Calculated properties

Compound  Space group  Theory  Result
CoNi$_6$Cu  P4/mmm  r2SCAN meta-GGA  fractional change in magnetic moment per fractional change in volume 0.67; bulk modulus of elasticity 210 GPa
Mg$_2$ZnNiO$_4$  P2/m  r2SCAN+U  hole effective mass at 15° from [10$\bar{1}$] 1.7 m₀; hole effective mass along b 2.0 m₀; hole effective mass at 15° from [101] 2.3 m₀
C$_{20}$H$_{14}$SSe  P$\bar{1}$  r2SCAN with spin–orbit coupling  spin-splitting energy ΔE (VB) 0.00 meV; k-linear spin-splitting coefficient of the valence band 0.00 eV Å; conduction-band spin splitting 0.00 meV; spin-splitting parameter α of the conduction band 0.00 eV Å
TaVMn  Cmcm  r2SCAN meta-GGA  net magnetic moment μ 0.0 μB/atom
Sn$_6$SeS$_5$  C2/m  r2SCAN+rVV10  volume-normalised absorption cross-section of a small spherical particle in water over 400–700 nm 8.1 μm²/μm³; volume-normalised absorption cross-section of a small spherical particle in water over 700–1350 nm 2.5 μm²/μm³
LaYMn$_4$Si$_4$  P4/mmm  r2SCAN meta-GGA  E$_{form}$ -0.6 eV atom⁻¹
Rh$_2$ZnGa  Pmma  r2SCAN meta-GGA  lightness (L*) 76; CIELAB a* (+ red, − green) -1; CIELAB yellow-blue coordinate b* 0.00; C*$_{ab}$ 1
Tl$_4$SnS$_3$  P4/ncc  r2SCAN+rVV10  conduction-band effective mass 0.22 m₀
Ni$_6$Zn$_2$Al  P$\bar{6}$2m  r2SCAN meta-GGA  E$_{form}$ -0.2 eV atom⁻¹
MgRu$_2$O$_6$  P$\bar{3}$1m  r2SCAN meta-GGA  electron effective mass for density of states calculations 3.6 m₀; conduction band effective density of states N$_c$ at 300 K 1.7e+20 per cm³; energy distance to the next-lowest conduction band with the same spin orientation 0.01 eV; effective mass (holes) 2.4 m₀; valence band DOS mass 6.8 m₀; hole effective density of states (Nv) at 300 K 4.4e+20 per cm³
Ta$_4$Mn$_3$Fe  Pmmm  r2SCAN meta-GGA  Im ε$_{inter}$ at ħω = 3 eV 28; Im ε$_{inter}$ at ħω = 5 eV 16
SrCuAuSi$_2$  I$\bar{4}$m2  r2SCAN meta-GGA  volume-normalised absorption cross-section of a small spherical particle in water over 400–700 nm 18 μm²/μm³; volume-normalised absorption cross-section of a small spherical particle in water over 700–1350 nm 9.9 μm²/μm³